Relaxed structures from a DFT study of atomic H adsorbed on Si-terminated tetragonal WSi2(112) precovered with 9.6 CO per nm²

They can include metastable forms and reference structures, such as a clean host or a free molecule. Learned potentials proposed many of the starting structures, and made any amorphous part.

A slab (C12HO12Si60W24), relaxed in rev-vdW-DF2 with the first 48 atoms held:
109
Lattice="12.8777 0 0 -3.2607 9.6582 0 0 0 25" pbc="T T F"
Si 3.079 3.092 6
Si 9.518 3.092 6
Si -0.154 6.311 6
Si 6.285 6.311 6
Si 3.051 9.531 6
Si 9.49 9.531 6
Si 5.51 2.3 6.67
Si 11.949 2.3 6.67
Si 2.276 5.519 6.67
Si 8.715 5.519 6.67
Si -0.957 8.739 6.67
Si 5.482 8.739 6.67
W 1.479 1.485 7.322
W 7.918 1.485 7.322
W 4.685 4.705 7.322
W 11.124 4.705 7.322
W 1.451 7.924 7.322
W 7.89 7.924 7.322
Si 3.887 0.671 7.973
Si 10.326 0.671 7.973
Si 0.654 3.89 7.973
Si 7.093 3.89 7.973
Si 3.86 7.109 7.973
Si 10.299 7.109 7.973
Si 3.085 3.098 8.643
Si 9.524 3.098 8.643
Si -0.148 6.317 8.643
Si 6.29 6.317 8.643
Si 3.057 9.537 8.643
Si 9.496 9.537 8.643
W 5.493 2.283 9.294
W 11.932 2.283 9.294
W 2.26 5.503 9.294
W 8.699 5.503 9.294
W -0.973 8.722 9.294
W 5.465 8.722 9.294
Si 1.462 1.468 9.946
Si 7.901 1.468 9.946
Si 4.668 4.688 9.946
Si 11.107 4.688 9.946
Si 1.435 7.907 9.946
Si 7.874 7.907 9.946
Si 3.893 0.676 10.616
Si 10.332 0.676 10.616
Si 0.66 3.896 10.616
Si 7.099 3.896 10.616
Si 3.866 7.115 10.616
Si 10.304 7.115 10.616
W 9.52 3.102 11.249
W 3.058 3.089 11.334
W -0.167 6.307 11.334
W 6.267 6.281 11.328
W 3.065 9.529 11.306
W 9.479 9.514 11.344
Si 5.553 8.66 11.826
Si 5.458 2.308 11.925
Si 11.905 2.274 11.916
Si 2.25 5.494 11.936
Si 8.706 5.502 11.936
Si -0.969 8.734 11.896
Si 7.921 1.663 12.418
Si 1.467 7.97 12.605
Si 1.444 1.475 12.734
Si 4.676 4.685 12.722
Si 7.886 7.953 12.748
Si 11.021 4.647 12.789
W 3.942 0.72 13.336
W 10.234 0.686 13.276
W 7.122 3.936 13.319
W 3.833 7.117 13.349
W 0.642 3.905 13.354
W 10.323 7.12 13.378
Si -0.153 6.394 13.835
Si 4.42 9.488 13.808
Si 3.044 3.187 13.912
Si 6.313 6.389 13.871
Si 9.451 9.565 13.983
Si 9.353 2.923 14.295
Si 6.15 1.609 14.42
Si 11.716 2.461 14.473
Si -1.129 9.019 14.494
Si 8.847 5.364 14.642
Si 2.14 5.808 14.696
Si 2.035 8.761 14.911
C 9.87 0.231 15.202
C 3.567 1.384 15.213
C 6.482 3.977 15.227
C 4.413 7.048 15.282
C 0.37 4.073 15.354
C 10.498 6.865 15.381
C 7.629 6.569 15.558
C 3.118 4.446 15.666
C -0.363 1.264 15.763
C 9.414 3.899 15.995
C 1.511 7.165 16.009
H -1.004 8.906 15.977
C 6.136 0.593 16.13
O 9.688 0.058 16.338
O 3.388 1.536 16.364
O 6.196 4.055 16.355
O 4.623 7.071 16.428
O 0.221 4.197 16.507
O -2.251 6.758 16.535
O 7.464 7.107 16.59
O 3.412 4.167 16.767
O -0.117 1.018 16.882
O 9.714 3.9 17.14
O 1.095 7.107 17.126
O 6.546 0.61 17.237

A slab (C12HO12Si60W24), relaxed in rev-vdW-DF2 with the first 48 atoms held:
109
Lattice="12.8777 0 0 -3.2607 9.6582 0 0 0 25" pbc="T T F"
Si 3.079 3.092 6
Si 9.518 3.092 6
Si -0.154 6.311 6
Si 6.285 6.311 6
Si 3.051 9.531 6
Si 9.49 9.531 6
Si 5.51 2.3 6.67
Si 11.949 2.3 6.67
Si 2.276 5.519 6.67
Si 8.715 5.519 6.67
Si -0.957 8.739 6.67
Si 5.482 8.739 6.67
W 1.479 1.485 7.322
W 7.918 1.485 7.322
W 4.685 4.705 7.322
W 11.124 4.705 7.322
W 1.451 7.924 7.322
W 7.89 7.924 7.322
Si 3.887 0.671 7.973
Si 10.326 0.671 7.973
Si 0.654 3.89 7.973
Si 7.093 3.89 7.973
Si 3.86 7.109 7.973
Si 10.299 7.109 7.973
Si 3.085 3.098 8.643
Si 9.524 3.098 8.643
Si -0.148 6.317 8.643
Si 6.29 6.317 8.643
Si 3.057 9.537 8.643
Si 9.496 9.537 8.643
W 5.493 2.283 9.294
W 11.932 2.283 9.294
W 2.26 5.503 9.294
W 8.699 5.503 9.294
W -0.973 8.722 9.294
W 5.465 8.722 9.294
Si 1.462 1.468 9.946
Si 7.901 1.468 9.946
Si 4.668 4.688 9.946
Si 11.107 4.688 9.946
Si 1.435 7.907 9.946
Si 7.874 7.907 9.946
Si 3.893 0.676 10.616
Si 10.332 0.676 10.616
Si 0.66 3.896 10.616
Si 7.099 3.896 10.616
Si 3.866 7.115 10.616
Si 10.304 7.115 10.616
W 9.489 9.543 11.247
W 9.511 3.062 11.321
W -0.174 6.294 11.326
W 6.295 6.306 11.314
W 3.035 9.524 11.34
W 3.055 3.086 11.351
Si 8.789 5.436 11.826
Si 5.476 2.293 11.94
Si 11.941 2.289 11.935
Si 2.262 5.487 11.899
Si -1.005 8.709 11.919
Si 5.43 8.74 11.917
Si 7.893 8.103 12.41
Si 1.385 1.442 12.739
Si 7.925 1.48 12.691
Si 4.697 4.736 12.66
Si 11.106 4.736 12.733
Si 1.396 7.892 12.742
W 10.358 0.725 13.318
W 7.102 3.9 13.332
W 10.194 7.135 13.266
W 3.903 0.686 13.351
W 0.673 3.924 13.386
W 3.929 7.146 13.366
Si 7.65 6.278 13.798
Si 9.53 3.171 13.875
Si 3.042 9.569 13.882
Si 2.971 3.059 14.008
Si -0.265 6.357 13.971
Si 9.308 9.372 14.312
Si 6.148 8.136 14.388
Si 2.009 5.899 14.463
Si -1.224 8.953 14.466
Si 12.086 2.171 14.639
Si 5.435 2.454 14.582
Si 5.366 5.701 14.987
C 9.789 6.683 15.186
C 9.809 0.768 15.256
C 7.526 3.893 15.309
C 3.56 7.763 15.252
C 3.8 0.633 15.37
C 4.121 3.488 15.369
C 0.801 3.732 15.391
C 10.835 3.376 15.527
C 6.489 1.191 15.566
C -0.478 7.635 15.723
C -0.201 0.706 15.999
O 4.478 4.657 15.981
H 2.052 5.846 15.951
C 6.159 7.17 16.136
O 9.581 6.506 16.317
O 9.6 0.837 16.4
O 3.374 7.96 16.393
O 3.788 0.602 16.535
O 0.9 3.657 16.55
O 7.725 3.912 16.455
O 6.905 0.97 16.645
O 10.68 3.935 16.552
O -0.355 7.359 16.859
O 0.153 0.738 17.127
O 6.589 7.267 17.235

A slab (C12HO12Si60W24), relaxed in rev-vdW-DF2 with the first 48 atoms held:
109
Lattice="12.8777 0 0 -3.2607 9.6582 0 0 0 25" pbc="T T F"
Si 3.079 3.092 6
Si 9.518 3.092 6
Si -0.154 6.311 6
Si 6.285 6.311 6
Si 3.051 9.531 6
Si 9.49 9.531 6
Si 5.51 2.3 6.67
Si 11.949 2.3 6.67
Si 2.276 5.519 6.67
Si 8.715 5.519 6.67
Si -0.957 8.739 6.67
Si 5.482 8.739 6.67
W 1.479 1.485 7.322
W 7.918 1.485 7.322
W 4.685 4.705 7.322
W 11.124 4.705 7.322
W 1.451 7.924 7.322
W 7.89 7.924 7.322
Si 3.887 0.671 7.973
Si 10.326 0.671 7.973
Si 0.654 3.89 7.973
Si 7.093 3.89 7.973
Si 3.86 7.109 7.973
Si 10.299 7.109 7.973
Si 3.085 3.098 8.643
Si 9.524 3.098 8.643
Si -0.148 6.317 8.643
Si 6.29 6.317 8.643
Si 3.057 9.537 8.643
Si 9.496 9.537 8.643
W 5.493 2.283 9.294
W 11.932 2.283 9.294
W 2.26 5.503 9.294
W 8.699 5.503 9.294
W -0.973 8.722 9.294
W 5.465 8.722 9.294
Si 1.462 1.468 9.946
Si 7.901 1.468 9.946
Si 4.668 4.688 9.946
Si 11.107 4.688 9.946
Si 1.435 7.907 9.946
Si 7.874 7.907 9.946
Si 3.893 0.676 10.616
Si 10.332 0.676 10.616
Si 0.66 3.896 10.616
Si 7.099 3.896 10.616
Si 3.866 7.115 10.616
Si 10.304 7.115 10.616
W 3.089 3.124 11.313
W 9.506 3.05 11.33
W -0.182 6.272 11.288
W 6.304 6.322 11.281
W 3.035 9.531 11.341
W 9.49 9.525 11.251
Si 8.798 5.423 11.822
Si 5.493 2.283 11.943
Si 11.956 2.272 11.937
Si -0.986 8.714 11.879
Si 5.424 8.731 11.937
Si 2.218 5.529 11.958
Si 7.883 8.106 12.429
Si 4.721 4.752 12.46
Si 7.926 1.46 12.722
Si 11.12 4.702 12.709
Si 1.339 1.328 12.915
Si 1.297 7.822 12.892
W 10.375 0.693 13.336
W 10.266 7.11 13.261
W 3.906 0.743 13.387
W 0.682 3.9 13.397
W 7.083 3.883 13.377
W 3.85 7.132 13.363
Si 3.036 3.061 13.779
Si 7.691 6.257 13.786
Si 9.533 3.127 13.885
Si 3.035 9.551 13.883
Si -0.273 6.196 14.131
Si 9.473 9.393 14.155
Si 6.088 7.985 14.436
Si -0.86 8.551 14.447
Si 12.069 2.154 14.669
Si 5.292 5.456 14.712
Si 5.448 2.413 14.797
Si 2.453 5.409 14.808
C 3.958 4.204 15.139
C 9.813 6.675 15.186
C 9.94 0.633 15.307
C 7.566 3.845 15.337
C 3.478 7.68 15.268
C 3.776 0.559 15.41
C 0.839 3.61 15.386
C 10.836 3.378 15.537
C 6.565 1.083 15.59
C -0.014 0.696 15.854
C -0.351 7.223 15.888
O 4.529 3.216 16.015
H 1.851 5.908 16.068
C 6.055 6.867 16.105
O 9.564 6.541 16.314
O 3.326 7.879 16.411
O 9.81 0.67 16.464
O 0.977 3.517 16.543
O 7.786 3.865 16.479
O 10.696 3.977 16.543
O 3.757 0.496 16.572
O 7.078 0.844 16.628
O 0.5 0.653 16.924
O -0.02 7.193 17.02
O 6.419 6.823 17.224

A slab (C12HO12Si60W24), relaxed in rev-vdW-DF2 with the first 48 atoms held:
109
Lattice="12.8777 0 0 -3.2607 9.6582 0 0 0 25" pbc="T T F"
Si 3.079 3.092 6
Si 9.518 3.092 6
Si -0.154 6.311 6
Si 6.285 6.311 6
Si 3.051 9.531 6
Si 9.49 9.531 6
Si 5.51 2.3 6.67
Si 11.949 2.3 6.67
Si 2.276 5.519 6.67
Si 8.715 5.519 6.67
Si -0.957 8.739 6.67
Si 5.482 8.739 6.67
W 1.479 1.485 7.322
W 7.918 1.485 7.322
W 4.685 4.705 7.322
W 11.124 4.705 7.322
W 1.451 7.924 7.322
W 7.89 7.924 7.322
Si 3.887 0.671 7.973
Si 10.326 0.671 7.973
Si 0.654 3.89 7.973
Si 7.093 3.89 7.973
Si 3.86 7.109 7.973
Si 10.299 7.109 7.973
Si 3.085 3.098 8.643
Si 9.524 3.098 8.643
Si -0.148 6.317 8.643
Si 6.29 6.317 8.643
Si 3.057 9.537 8.643
Si 9.496 9.537 8.643
W 5.493 2.283 9.294
W 11.932 2.283 9.294
W 2.26 5.503 9.294
W 8.699 5.503 9.294
W -0.973 8.722 9.294
W 5.465 8.722 9.294
Si 1.462 1.468 9.946
Si 7.901 1.468 9.946
Si 4.668 4.688 9.946
Si 11.107 4.688 9.946
Si 1.435 7.907 9.946
Si 7.874 7.907 9.946
Si 3.893 0.676 10.616
Si 10.332 0.676 10.616
Si 0.66 3.896 10.616
Si 7.099 3.896 10.616
Si 3.866 7.115 10.616
Si 10.304 7.115 10.616
W 9.52 3.102 11.249
W 3.058 3.089 11.333
W -0.166 6.306 11.335
W 6.268 6.281 11.328
W 3.065 9.529 11.306
W 9.479 9.514 11.343
Si 5.553 8.659 11.826
Si 5.459 2.307 11.925
Si 11.905 2.274 11.916
Si 2.25 5.494 11.936
Si 8.706 5.502 11.937
Si -0.969 8.733 11.896
Si 7.921 1.663 12.418
Si 1.466 7.969 12.606
Si 1.444 1.474 12.734
Si 4.677 4.686 12.721
Si 7.886 7.953 12.748
Si 11.023 4.648 12.788
W 3.941 0.72 13.337
W 10.235 0.686 13.277
W 7.123 3.936 13.318
W 3.832 7.117 13.348
W 0.643 3.904 13.355
W 10.323 7.12 13.377
Si -0.153 6.391 13.836
Si 4.419 9.488 13.808
Si 3.045 3.186 13.91
Si 6.312 6.386 13.871
Si 9.451 9.566 13.982
Si 9.351 2.922 14.297
Si 6.149 1.607 14.421
Si 11.715 2.463 14.474
Si -1.129 9.016 14.494
Si 8.848 5.364 14.641
Si 2.142 5.806 14.696
Si 2.034 8.759 14.913
C 9.873 0.23 15.202
C 3.564 1.381 15.213
C 6.493 3.971 15.231
C 4.414 7.052 15.281
C 0.385 4.063 15.357
C 10.493 6.867 15.381
C 7.627 6.567 15.557
C 3.132 4.447 15.659
C -0.363 1.264 15.762
C 9.415 3.9 15.996
C 1.51 7.161 16.009
H -1.006 8.906 15.977
C 6.133 0.592 16.131
O 9.693 0.056 16.338
O 3.381 1.536 16.363
O 6.215 4.047 16.361
O 4.624 7.078 16.427
O 0.244 4.181 16.511
O -2.259 6.762 16.536
O 7.462 7.102 16.59
O 3.442 4.173 16.757
O -0.115 1.019 16.881
O 9.714 3.902 17.141
O 1.092 7.103 17.125
O 6.54 0.61 17.24

A slab (C12O12Si60W24), relaxed in rev-vdW-DF2 with the first 48 atoms held:
108
Lattice="12.8777 0 0 -3.2607 9.6582 0 0 0 25" pbc="T T F"
Si 3.079 3.092 6
Si 9.518 3.092 6
Si -0.154 6.311 6
Si 6.285 6.311 6
Si 3.051 9.531 6
Si 9.49 9.531 6
Si 5.51 2.3 6.67
Si 11.949 2.3 6.67
Si 2.276 5.519 6.67
Si 8.715 5.519 6.67
Si -0.957 8.739 6.67
Si 5.482 8.739 6.67
W 1.479 1.485 7.322
W 7.918 1.485 7.322
W 4.685 4.705 7.322
W 11.124 4.705 7.322
W 1.451 7.924 7.322
W 7.89 7.924 7.322
Si 3.887 0.671 7.973
Si 10.326 0.671 7.973
Si 0.654 3.89 7.973
Si 7.093 3.89 7.973
Si 3.86 7.109 7.973
Si 10.299 7.109 7.973
Si 3.085 3.098 8.643
Si 9.524 3.098 8.643
Si -0.148 6.317 8.643
Si 6.29 6.317 8.643
Si 3.057 9.537 8.643
Si 9.496 9.537 8.643
W 5.493 2.283 9.294
W 11.932 2.283 9.294
W 2.26 5.503 9.294
W 8.699 5.503 9.294
W -0.973 8.722 9.294
W 5.465 8.722 9.294
Si 1.462 1.468 9.946
Si 7.901 1.468 9.946
Si 4.668 4.688 9.946
Si 11.107 4.688 9.946
Si 1.435 7.907 9.946
Si 7.874 7.907 9.946
Si 3.893 0.676 10.616
Si 10.332 0.676 10.616
Si 0.66 3.896 10.616
Si 7.099 3.896 10.616
Si 3.866 7.115 10.616
Si 10.304 7.115 10.616
W 3.08 3.066 11.308
W 9.519 3.066 11.308
W -0.17 6.295 11.282
W 6.269 6.295 11.283
W 3.04 9.541 11.325
W 9.479 9.541 11.325
Si 5.497 2.313 11.93
Si 11.936 2.314 11.93
Si -0.984 8.721 11.891
Si 5.455 8.721 11.891
Si 2.291 5.485 11.989
Si 8.73 5.485 11.989
Si 1.495 1.458 12.63
Si 7.934 1.457 12.63
Si 1.42 7.926 12.623
Si 7.859 7.926 12.623
Si 4.642 4.692 12.747
Si 11.081 4.691 12.749
W 0.708 3.873 13.224
W 7.147 3.872 13.224
W 3.929 0.721 13.339
W 10.369 0.721 13.339
W 3.845 7.185 13.283
W 10.284 7.185 13.284
Si 0.106 6.219 13.846
Si 6.546 6.218 13.846
Si 3.079 9.545 13.893
Si 9.518 9.545 13.893
Si 2.935 3.04 13.964
Si 9.374 3.04 13.964
Si -0.615 8.464 14.455
Si 5.824 8.464 14.454
Si 5.516 2.519 14.575
Si 11.956 2.518 14.575
C 2.781 7.125 14.979
C 9.22 7.127 14.979
C 4.154 3.636 15.176
C 10.594 3.639 15.173
C 1.037 4.146 15.18
C 7.477 4.145 15.18
C 3.826 0.704 15.359
C 10.263 0.705 15.359
Si -1.589 6.149 15.412
Si 4.85 6.148 15.411
C 0.197 1.219 15.463
C 6.635 1.219 15.463
O 4.268 4.699 16.016
O 10.707 4.699 16.015
O 2.143 7.175 15.97
O 8.583 7.179 15.971
O 1.187 4.269 16.332
O 7.628 4.268 16.331
C -0.944 7.707 16.332
C 5.495 7.706 16.331
O 3.846 0.751 16.523
O 10.282 0.755 16.522
O 0.807 1.027 16.465
O 7.244 1.028 16.466
O -0.791 8.098 17.44
O 5.647 8.096 17.44
